First-principles data

Q: What does HSE06 hybrid DFT give for V_O near the a-SiO$_2$/β-Ga$_2$O$_3$($\bar{2}$01) interface (site in the amorphous SiO$_2$ film, 5.7 Å off interface 1, CN = 2 (Si)) (remark: one site in one model; this method missed its lab check)?
A: The isotropic 29Si hyperfine parameter at the most spin-polarized atom in charge state +1 is -266.4 MHz.

Q: What does HSE06 hybrid DFT give for a V_O centre in the near-interface region of the SiO$_2$/4H-SiC(1$\bar{1}$00) system (site in the amorphous SiO$_2$ film, 2.0 Å off interface 1, CN = 2 (Si)) (remark: one site in one model; this method missed its lab check)?
A: The isotropic 29Si hyperfine parameter at the most spin-polarized atom in charge state +1 is -225.6 MHz.

Task: estimate the HSE06 hybrid DFT result for a near-interface hydrogen interstitial in HfO$_2$/SiO$_2$/strained Si$_{0.75}$Ge$_{0.25}$(001) (lattice-matched in plane to Si) (3.7 Å into the Si0.75Ge0.25 from interface 1, the upper (001) face of Si0.75Ge0.25 against SiO2, bonded to 2 Si at charge +1, bonded to 1 Si at charge -1) (remark: one site in one model; this method missed its lab check).
Answer: isotropic 29Si hyperfine parameter at the most spin-polarized atom in charge state 0 -173.3 MHz

Q: What does HSE06 hybrid DFT give for an O vacancy decorated with 2 F atoms in the interfacial region of Si$_4$O$_5$N$_2$ on Si(001) (z = 0.6 Å into Si, with z = 0 at interface 2) (remark: one site in one model; this method missed its lab check)?
A: The isotropic 29Si hyperfine parameter at the most spin-polarized atom in charge state +1 is -173.0 MHz.